Task: estimate the HSE06 ΔSCF on r2SCAN+rVV10 geometries result for a surface Si atom (bonded to 3 O, and to Si of the adsorbate; 3.3 Å below the adsorbate-free surface's top heavy atom) beside reacted SiCl2 (inserted into a surface Si-O bond) on amorphous SiO$_2$ with a surface OH density of 4.1 nm⁻² (adsorption density 0.69 nm⁻²) (remark: its lab check passed, but had no case like this; one small patch, and a learned potential made the glass; the surface is metastable, as it has a lower form; other products may be lower).
Answer: Si 2p3/2 core ionization energy (relative to the vacuum level of the surface with no adsorbate, calibrated using one experimental peak) 108.33 eV and binding energy offset of the silicon 2p3/2 photoemission peak from the substrate's own peak -0.58 eV

Q: What does LC-ωPBE-D3(BJ)/SMD//B3LYP-D4 with no outer waters give for the aqueous conversion of [Ni(C6H8N3O2)(H2O)3]⁺ (octahedral, triplet, ligand bound by 1 amine N, 1 carboxyl O and 1 ring N, protonated at ring N) to [Ni(C6H8N3O2)(H2O)4]⁺ (octahedral, triplet, ligand bound by 1 amine N and 1 ring N, protonated at ring N) (balanced by liquid water; ligand, in any protonation state: L-histidinate) (remark: not checked against measurements)?
A: The standard Gibbs energy change at 25 °C is 23.1 kJ/mol.

Q: What does scalar-relativistic r2SCAN give for an isolated neutral Ne–Hg atom pair (lowest state identified, spin-unrestricted SCF)?
A: The expectation value of S² at a separation of 1.2 Å is 0.00, the expectation value of S² at a separation of 1.3 Å is 0.00, the expectation value of S² at a separation of 1.4 Å is 0.00, the expectation value of S² at a separation of 1.5 Å is 0.00, the expectation value of S² at a separation of 1.6 Å is 0.00 and the expectation value of S² at a separation of 1.8 Å is 0.00.

Task: estimate the ωB97M-V//ωB97X-D3(BJ) result for the polar dissociation of an isolated WClBr4 molecule to WBr4⁺ and Cl⁻ by electron impact (remark: not checked against measurements).
Answer: thermochemical reaction threshold ΔE(0 K) 6.96 eV

Q: What does r2SCAN+rVV10 give for a short-circuited NiSi$_2$(001)/HfO$_2$(001)/NiSi$_2$(001) capacitor with a ferroelectric Pca2_1 film and Si-terminated electrodes (monodomain ferroelectric 8 cation layers thick, NiSi$_2$ (CaF2 structure) constrained to its in-plane lattice, abrupt interfaces, polarization with respect to Fm-3m fluorite) (remark: not checked against measurements; the electrode is strained by up to 6.7%; an electrode reconstructed)?
A: The out-of-plane polarization at the film center normalized to the bulk value is 97 %.

Task: estimate the rev-vdW-DF2 result for N$_2$H$_4$* → NH$_2$NH* + H* on Mo(110) precovered with 10.7 F/nm² (supercell area of 1.12 nm²) (remark: not checked against measurements; the layer has a lower arrangement that the search missed).
Answer: Δ$_r$E for separately adsorbed species -0.66 eV

Q: What does r2SCAN+rVV10 give for the reaction HfCp(NMe2)3 → C11H22HfN3* + H* (by C-H scission; HfCp(NMe2)3 = (cyclopentadienyl)tris(dimethylamido)hafnium) at a full inhibitor layer of trimethoxy(propyl)silane (bound by Si(nPr)(OMe)3 → SiC5H13O2* + CH2O* + ½ H2; 2.0 per nm²) on W(110) (clean surface) (surface cell area 1.48 nm²) (remark: not checked against measurements; the inhibitors move aside, over an unknown barrier)?
A: The E$_{TS}$ relative to the separated reactants is 0.76 eV, the activation barrier from the adsorbed state is 1.68 eV and the inhibitor-induced shift in transition-state energy (inhibited minus uninhibited surface, each at its best site) is 3.98 eV.

Task: estimate the HISS result for a H–H defect pair ($\mathrm{H_{i}}$–$\mathrm{H_{i}}$) in monoclinic HfO$_2$ (net spin moment: 1 μB for charge +1, 0 μB for charge 0, metastable defect configuration for charge +1) (remark: one charge is never the lowest (negative U)).
Answer: configuration-coordinate difference ΔQ between the q = +1 and q = 0 equilibrium geometries 4.16 amu^½ Å and ΔR$_{max}$ between charge states +1 and 0 0.83 Å

Task: estimate the HISS result for a regular Si-O bond near the interface of nitrided SiO2 on Si(001) (0.9 Å into the amorphous SiO2 from interface 1, total charge 0, reaction: among the atoms of Si-O + H2, a step that breaks H-H and forms Si-H and O-H) (remark: one path at one site in one model; not checked against measurements).
Answer: energy change from the isolated neutral site and gaseous H$_2$ to the initial state 0.02 eV and E$_{FS}$ relative to neutral site + H$_2$(g) 2.40 eV

Task: estimate the ωB97X-D3(BJ) result for gaseous ClNO⁻ (doublet, in loosely held pieces, anion of: nitrosyl chloride).
Answer: d(N–O) 1.150 Å, d(N–Cl) 2.882 Å and angle between the N–Cl and N–O bonds 105 deg

Task: estimate the ωB97M-V//ωB97X-D3(BJ) result for the fragmentation of gas-phase Fe(C$_2$H$_4$)(CO)$_3$⁺ to CO⁺ and neutral Fe(C$_2$H$_4$)(CO)$_2$ (remark: not checked against measurements; far from the other functionals; a ground state's spin is unsure).
Answer: fragmentation energy at 0 K 8.72 eV

Q: What does r2SCAN meta-GGA give for a Ga atom (bonded to 4 O; 3.60 Å from the defect) at an O vacancy holding two H (charge +2; as one H on metal and a hydroxyl; the missing O was bonded to 1 In, 1 Ga and 1 Zn; nearest metals Ga at 1.8 Å, In at 2.4 Å, Zn at 2.5 Å, Zn at 3.0 Å and Ga at 3.6 Å) in amorphous InGaZnO4 (remark: not checked against measurements; a learned potential made the glass; without the cell's charged background, about 0.2 eV higher per unit of positive charge; with the core hole its sign may differ)?
A: The initial-state ΔBE(Ga 1s) vs. the Ga mean in the defect-free film is -0.40 eV and the Ga 1s BE shift (initial state only, same atom, defective minus pristine) is 0.07 eV.

Q: What does ωB97X-D3(BJ) give for gaseous SiH3Ph (name: phenylsilane)?
A: The zero-point vibrational energy (ZPVE) is 3.178 eV.

Q: What does B2GP-PLYP-D3(BJ)//ωB97X-D3(BJ) give for the gas-phase electron-impact dissociative ionization e + ZrFCl$_3$ → ZrCl$_3$⁺ + F + 2e (remark: not checked against measurements)?
A: The thermochemical reaction threshold ΔE(0 K) is 14.33 eV.

Q: What does DD-r2SCAN give for interstitial O ($\mathrm{O_{i}}$) in 4H-SiC (ground-state structure at each charge state q) (remark: not checked against measurements)?
A: The relaxation volume for q = +1, E$_F$ at the VBM is 9.9 Å³, the relaxation volume in charge state +1 with the Fermi level at the conduction band minimum is 10.4 Å³, the linear strain dependence of the formation energy under in-plane biaxial tension on (001), defect charge +1, Fermi level pinned at the valence band edge is -295 meV/%, the dE_f/dε for uniaxial stress ∥ [100] (ε > 0 in tension, q = +1, E$_F$ = E$_{VBM}$, min. over orientations) is -176 meV/% and the maximum strain derivative of the defect formation energy over orientations, uniaxial tension along [100], charge state +1, Fermi level at the VBM is 0 meV/%.

Q: What does BEEF-vdW on rescaled rev-vdW-DF2 geometries give for subsurface interstitial F under the Si-terminated CoSi2(111) surface (the most weakly bound atom of an adsorbed layer of 10.1 F atoms/nm² (5 per cell), with the others left on the surface, most stable site up to 2.58 Å deep) (remark: the same calculation in rev-vdW-DF2 missed its lab check on pure metals; the thin clean slab is slightly more stable with its upper planes slid; a whole plane shifted sideways, so it may depend on the slab's size; metastable, as a structure with a displaced host atom lies lower)?
A: The relative energy (on-surface fluorine taken as zero) is 3.56 eV.

Q: What does PBEsol on HSE06 geometries give for substitutional As on the Si site ($\mathrm{As_{Si}}$) in β-Si$_3$N$_4$ (charge -2, spin 1/2, about C1 symmetry, nucleus: Si with 4 N at 1.71 to 1.77 Å, 3.11 Å from the atom with the most spin) (remark: this charge is never the stable one)?
A: The Voronoi atomic spin population ρ is 0.005 electrons.

Task: estimate the r2SCAN+rVV10//rev-vdW-DF2 result for CH$_3$C(CH)C(CH$_2$)CH$_2$* on Ru(10$\bar{1}$5) (remark: the same calculation in rev-vdW-DF2 missed its lab check).
Answer: energy of formation from CH$_4$(g) and H$_2$(g) 3.97 eV

Q: What does RPBE//rev-vdW-DF2 give for the dissociation of adsorbed Ni(CH$_2$CHCH$_2$) into adsorbed Ni(CH$_2$CHCH) and H on Al(CH$_3$)-precovered Al/Ni-terminated NiAl(110) (6.4 Al(CH$_3$)/nm²) (supercell area of 0.94 nm²) (remark: this method puts whole depositions too far uphill; the layer rearranges into a higher form than its reference, and a lower one may exist; an adsorbed state may be short-lived)?
A: The Δ$_r$E for separately adsorbed species is 1.07 eV.

Task: estimate the PBE0-D3(BJ)//ωB97X-D3(BJ) result for the gas-phase dissociative ionization e⁻ + CH2FCHF2 → CH2FCHF + F⁺ + 2 e⁻ (parent molecule: 1,1,2-trifluoroethane).
Answer: thermochemical reaction threshold ΔE(0 K) 22.33 eV

Q: What does LAK on r2SCAN geometries give for an In atom (neighbours O at 2.06, 2.12, 2.15 and 2.17 Å; H at 1.82 Å; nearest metal Zn at 2.95 Å; 1.82 Å from the defect) at interstitial H (charge -1; as H on metal; nearest metals In at 1.8 Å, Ga at 2.7 Å, Ga at 2.7 Å, Zn at 2.8 Å and Zn at 2.9 Å) in amorphous In-Ga-Zn-O (In:Ga:Zn = 1:3:2) (remark: such values missed their lab check, which had only other elements; a learned potential made the glass; usually not the lowest form at this charge)?
A: The ¹¹⁵In quadrupolar coupling constant C_Q is -256 MHz and the EFG asymmetry parameter η is 0.38.

Task: estimate the HSE06 hybrid DFT result for Sn_Se defect in a free-standing 2H-WSe$_2$ monolayer (remark: a lower bound, as the guest's own compounds aren't counted; not checked against measurements).
Answer: neutral defect formation energy under W-rich conditions, with μ_Sn referenced to α-Sn 2.25 eV and neutral defect formation energy under Se-rich conditions, with μ_Sn referenced to α-Sn 3.22 eV

Task: estimate the scalar-relativistic CCSD(T) result for an isolated pair of neutral Mg and Y atoms (lowest electronic state found, relative to the separate atoms) (remark: not checked against measurements).
Answer: potential energy of interaction with the atoms 0.6 Å apart 551.4 eV, potential energy of interaction with the atoms 0.7 Å apart 326.5 eV, potential energy of interaction with the atoms 0.8 Å apart 207.7 eV, potential energy of interaction with the atoms 0.9 Å apart 140.5 eV, potential energy of interaction with the atoms 1 Å apart 98.71 eV and potential energy of interaction with the atoms 1.1 Å apart 69.81 eV

Q: What does ωB97M-V/SMD//B3LYP-D4 give for the conversion of H$_2$O$_2$ and GeH$_2$(OH)(GeH$_3$) to H$_2$O and GeH$_2$(OOH)(GeH$_3$) in an aqueous medium (purely implicit solvation in pure water, undissociated molecules at 1 M) (remark: checked against only a few measurements)?
A: The ΔG$_{rxn}$ at 25 °C is 6.1 kJ/mol and the electronic energy change of the reaction is -5.8 kJ/mol.